lanthanum diantimonide (space group No. 64) was studied in r2SCAN+rVV10, where its mean Bader charge (La) equals 1.51 e and its mean Bader charge (Sb) equals -0.76 e. Within r2SCAN, Pd3InBi2 (space group No. 63) is found to have a mean Bader charge (Pd) of -0.49 e, a mean Bader charge (In) of 0.66 e and a mean Bader charge (Bi) of 0.41 e. Within r2SCAN, Fe2NbIn (space group No. 123) is found to have a mean Bader charge (Fe) of -0.29 e, a mean Bader charge (Nb) of 0.72 e and a mean Bader charge (In) of -0.15 e. ordered SrTe0.75Se0.25 (space group No. 13) was studied in r2SCAN+rVV10, where its mean Bader charge (Sr) equals 1.49 e, its mean Bader charge (Te) equals -1.48 e and its mean Bader charge (Se) equals -1.53 e. Within r2SCAN+rVV10, C15H20O3 (space group No. 9) is found to have a mean Bader charge (C) of 0.20 e, a mean Bader charge (H) of 0.03 e and a mean Bader charge (O) of -1.15 e. Na3Ca2YbBiSb2 (space group No. 38) was studied in r2SCAN+rVV10, where its mean Bader charge (Na) equals 0.77 e, its mean Bader charge (Ca) equals 1.40 e, its mean Bader charge (Yb) equals 1.31 e, its mean Bader charge (Bi) equals -2.13 e and its mean Bader charge (Sb) equals -2.14 e. BaAgInP2 (space group No. 12) was studied in r2SCAN+rVV10, where its mean Bader charge (Ba) equals 1.37 e, its mean Bader charge (Ag) equals 0.06 e, its mean Bader charge (In) equals 0.83 e and its mean Bader charge (P) equals -1.13 e. GdMoO4Br (space group P-1) was studied in r2SCAN, where its mean Bader charge (Gd) equals 2.23 e, its mean Bader charge (Mo) equals 2.76 e, its mean Bader charge (O) equals -1.08 e and its mean Bader charge (Br) equals -0.69 e. CHLiO2 (space group C2/c) was studied in r2SCAN+rVV10, where its mean Bader charge (Li) equals 0.90 e, its mean Bader charge (H) equals 0.05 e, its mean Bader charge (C) equals 1.74 e and its mean Bader charge (O) equals -1.35 e. Within r2SCAN, V2CSe (space group No. 194) is found to have a mean Bader charge (V) of 1.38 e, a mean Bader charge (C) of -1.78 e and a mean Bader charge (Se) of -0.98 e. Within r2SCAN, Ba3Al2Sn2 (space group No. 71) is found to have a mean Bader charge (Ba) of 1.20 e, a mean Bader charge (Al) of 0.09 e and a mean Bader charge (Sn) of -1.89 e. KLiFe2P2 (space group No. 99) was studied in r2SCAN, where its mean Bader charge (K) equals 0.75 e, its mean Bader charge (Li) equals 0.87 e, its mean Bader charge (Fe) equals 0.48 e and its mean Bader charge (P) equals -1.29 e.